[r2SCAN] BeY2Si3 (21-31) surface (P6/mmm): surface formation energy = 1.3 J m⁻²
[r2SCAN] MoMn (Pm-3m), (221) surface: surface formation energy = 2.4 J m⁻²
[r2SCAN] K5RbSi6B18 (010) surface (Cm): surface formation energy = 1.7 J m⁻²
[r2SCAN+rVV10] TlRb2CsAt4 (104) surface (P4/mmm): surface formation energy = 0.2 J m⁻²
[PBEsol] FeMnB (20-21) surface (P6_3mc), without spin polarization: surface formation energy = 3.4 J m⁻²
[r2SCAN+rVV10] cadmium selenide (411) surface (I432): surface formation energy = 0.2 J m⁻²
[r2SCAN] NiCrGdSmSi4 (103) surface (Pmmn): surface formation energy = 1.5 J m⁻²
[r2SCAN] Al2GaMnAs4 (110) surface (I-42m): surface formation energy = 0.8 J m⁻²
[r2SCAN+rVV10] BeCu3Te4 (114) surface (I-42m): surface formation energy = 0.6 J m⁻²
[r2SCAN+rVV10] In8P6S3 (010) surface (Imm2): surface formation energy = 0.7 J m⁻²
[PBEsol] HgAu3V10Nb2 (101) surface (Pmmm): surface formation energy = 2.3 J m⁻²
[PBEsol] BeCo2 (001) surface (I4/mcm): surface formation energy = 3.1 J m⁻²
[r2SCAN] SnGe (001) surface (Pmma): surface formation energy = 0.7 J m⁻²
[r2SCAN] calcium ferrite (0001) surface (R-3m): surface formation energy = 0.6 J m⁻²
[r2SCAN+rVV10] MoCsO3F (100) surface (P4bm): surface formation energy = 0.6 J m⁻²
[r2SCAN] FeNi3 (P63/mmc), (20-21) surface: surface formation energy = 2.4 J m⁻²
[r2SCAN] Rh6RuCoFe8 (210) surface (Pm-3m): surface formation energy = 2.5 J m⁻²
[r2SCAN+rVV10] OsFe2MnTaGe (130) surface (Cmc2_1): surface formation energy = 2.6 J m⁻²
[r2SCAN+rVV10] Tl3In2O10H5 (001) surface (Pmn2_1): surface formation energy = 1.0 J m⁻²
[r2SCAN] PtFeSi (100) surface (Pnma): surface formation energy = 1.6 J m⁻²
[r2SCAN] Sn7Ni7Ta6 (21-31) surface (R3), without spin polarization: surface formation energy = 1.9 J m⁻²
[r2SCAN] zinc silicate (113) surface (Fddd) (remark: perhaps lowered by a distortion): surface formation energy = 0.9 J m⁻²
[r2SCAN] AlCoMn (111) surface (P4mm): surface formation energy = 2.2 J m⁻²
[r2SCAN+rVV10] TaOI2Br (40-1) surface (C2/m): surface formation energy = 0.2 J m⁻²